Simulation summary

With r²SCAN shifted to the HSE06 gap, we obtain for Rb2PbBe2F8 in R-3m a direct absorption onset at α = 1 μm⁻¹ of 7.24 eV, a calculated energy difference ΔE (absorption onset minus band gap) of 0.07 eV, a direct absorption onset at α = 10 μm⁻¹ of 7.27 eV, a direct contribution to the absorption coefficient at 589 nm of 0.00 per μm and an ideal PCE at 0.5 μm absorber thickness (direct transitions only) of 0.0 %.